When rhombohedral yttrium orthoaluminate (R3̄c) is calculated with DFT-PBE, the E_form is -3.26 eV atom⁻¹. As measured, YAlO3 (perovskite, Pnma) has a formation enthalpy of -1813.4 kJ/mol (298 K).

When orthorhombic AsGaIn₂Sb₂ (Imm2) is calculated with DFT-r2SCAN (remark: doubtful: it includes the strain energy of another functional's geometry), the E_form is -0.25 eV atom⁻¹.

When Fe4Co6MnPdNi4 (Fmmm) is calculated with AM05 (remark: doubtful: it includes the strain energy of another functional's geometry), the E_form is 0.02 eV atom⁻¹.

When VMoN2 (P-3m1) is calculated with DFT-PBEsol, the E_form is -0.98 eV atom⁻¹.

When monoclinic Nb₂S₅Te₃W₂ (Pm) is calculated with DFT-PBE (remark: doubtful: it includes the strain energy of another functional's geometry), the E_form is -0.65 eV atom⁻¹.

When monoclinic Pb₃S₃Se₂Sn₃Te (Cm) is calculated with DFT-PBEsol, the E_form is -0.46 eV atom⁻¹.

When an isolated sheet of orthorhombic ferric oxychloride (Pmmn) (1 layer) is calculated with rVV10 (remark: not the ground state), the E_form is -1.06 eV atom⁻¹.

We ran MACE-MPA-0 (machine-learned potential) on monoclinic CoCu (C2/m) and found that its E_form is 0.15 eV atom⁻¹.

When MgCdZnO3 (Cm) is calculated with DFT-PBEsol, the E_form is -1.71 eV atom⁻¹.

When tetragonal GaInTe₅ (I4̄) is calculated with DFT-r2SCAN (remark: doubtful: it includes the strain energy of another functional's geometry), the E_form is -0.29 eV atom⁻¹.

We ran PBE+D3(BJ) on rhombohedral tungsten disulphide and found that its E_form is -0.96 eV atom⁻¹. When WS2 (P63/mmc) is measured, the formation enthalpy is -62 kcal/mol (298 K).

When monoclinic LiSn (P2/m) is calculated with DFT (LDA) (remark: doubtful: it includes the strain energy of another functional's geometry), the E_form is -0.38 eV atom⁻¹. As measured, LiSn (ζ) has a formation enthalpy of -0.364 eV/atom.